DFT results

* PrAg2Al3 (space group P6/mmm): DFT-r2SCAN bulk modulus 94 GPa
* HfTi2C3 (space group Immm), O interstitial (O_i): DFT-r2SCAN volume that one added O atom takes up 10.4 Å³, change of the cell's net moment with one O atom added 0.00 μB
* aluminum monosulfide (space group R-3m): r²SCAN+rVV10 volume 21.9 Å³/atom
* ordered Mg0.8Cd0.2Te (space group P3m1), Cu-for-Cd substitution (Cu_Cd): r²SCAN+rVV10, against HSE06's band edges defect's acceptor level, above the valence-band top 0.97 eV, defect's deepest level, from the nearer band edge 0.97 eV
* Ta3Te2 (space group I4/mmm), scheme: MBD-FI, parts: layers: HSE06+TS (on r²SCAN+D4's structures) exfoliation energy in HSE06+TS 51.63 meV/Å²
* AgInGeSe4 (space group I-4): r²SCAN+rVV10 energy of the cheapest swap of two unlike atoms 0.63 eV
* Ac2BiO2 (space group I4/mmm), (101) surface: DFT-r2SCAN surface energy 0.65 J/m2
* PtZnGe (space group F-43m), (111) surface: DFT-r2SCAN surface energy 0.90 J/m2
* LaAg2Bi2 (space group Cmcm), neutral La vacancy (V_La), La-rich: DFT-r2SCAN formation energy 3.71 eV
* Sc2Cu17 (space group R-3m): DFT-r2SCAN energy of the cheapest swap of two unlike atoms 1.08 eV
* LiSrYS3 (space group Pnma): DFT-r2SCAN shear modulus 33 GPa, Young's modulus 82 GPa
* ordered InSb0.5As0.5 (space group P-4m2): DFT-r2SCAN formation energy -0.29 eV/atom
* Fe5Pd7 (space group P4/mmm): DFT-r2SCAN magnetic moment 1.53 μB/atom
* Sr4Cu2O7 (space group P21/c): r²SCAN+U volume 13.9 Å³/atom
* Sr2Co4GaSi3 (space group P4mm), (001) surface: DFT-r2SCAN (remark: on the Sr side of (001), next to Si and Sr) energy of H2's fragments side by side in r2SCAN -0.56 eV
* scandium monosulfide (space group P63/mmc): DFT-PBEsol bulk modulus 111 GPa
* ZrSn24Ge7O40 (space group P1): r²SCANh calculated band gap with spin-orbit coupling 2.33 eV, density 5.66 g/cm³, energy above competing phases 120 meV/atom
* CuAlTe2 (space group I-42d): DFT-r2SCAN formation energy -0.42 eV/atom
* strontium zirconate (space group R3m): r²SCAN+rVV10 density-of-states mass of the electrons 1.48 mₑ, density-of-states mass of the holes 3.18 mₑ, electrons' least distance to the next band, among the states near their edge 0.00 eV, electron mass in the lightest direction 0.68 mₑ, electron mass in the heaviest direction 0.75 mₑ, distance from the electrons' edge to the other spin's 0.00 eV
* Ba2Mg15Al2 (space group R-3m), (21-31) surface: DFT-r2SCAN surface energy 0.75 J/m2
* Nb2AlB6 (space group P6/mmm), (11-21) surface: DFT-r2SCAN work function 4.52 eV
* HfPt4 (space group P4/mmm), (115) surface: the study of adsorption in HSE06+D4 (starting from r²SCAN's structures) adsorption energy of H by HSE06+D4 -0.98 eV, adsorption energy of S by HSE06+D4 -2.43 eV, adsorption energy of H less that of S by HSE06+D4 1.44 eV
* BiNiO(AsO4) (space group P21/c): r²SCAN+U density 6.49 g/cm³, energy above competing phases 19 meV/atom
* Co3In2O8 (space group C2/m): r²SCAN+U volume 10.4 Å³/atom